DFT results

| Compound | Symmetry | System | Functional | Remark | Result |
|---|---|---|---|---|---|
| monoclinic HfO2 | P21/c | Lu on Hf's site next to S on O's site | r2SCAN | Lu_Hf–S_O(+7) may not be converged; the host may rearrange around Lu_Hf–S_O(+5); Lu_Hf–S_O(+5) may not be converged; a level of Lu_Hf–S_O may be missing | (+5/+7) level relative to the valence band maximum -0.29 eV |
| Mg3Si6P8 | P4332 | Se substituting for P, on the 24e position, fractional coordinates 0.11, 0.14, 0.38 | DD-RSH-CAM | - | (-1/+1) level relative to the valence band maximum 2.17 eV; (-1/+1) level's depth below the conduction band minimum 0.66 eV |